Simulation summary

Within HSE06, ZnK4Sb2 in R-3m, no. 166 (under biaxial strain of +1% in the (10-10) plane) is found to have a minimum optical phonon frequency ω_min at the Γ point (imaginary modes negative) of 26.41 cm^-1. ZnAu2Ti in P4/mmm, no. 123 was studied in MACE-MPA-0 (machine-learned potential), where its minimum optical phonon frequency ω_min at the Γ point (imaginary modes negative) equals 62.14 cm^-1. B4P2BiSb in P-4m2 was studied in AM05, where its minimum optical phonon frequency ω_min at the Γ point (imaginary modes negative) equals 87.67 cm^-1. Al4AsSb3 in P3m1, no. 156 was studied in r²SCAN, where its minimum optical phonon frequency ω_min at the Γ point (imaginary modes negative) equals 44.93 cm^-1.